Simulation summary

We ran r2SCAN on the Ti₃HfN₂ (013) surface in Amm2 and found that its surface energy per unit area is 2.38 J m⁻².
We ran r2SCAN on the Ta₂Bi₂BaO₉ (111) surface in Cmc2₁ and found that its surface energy per unit area is 0.94 J m⁻².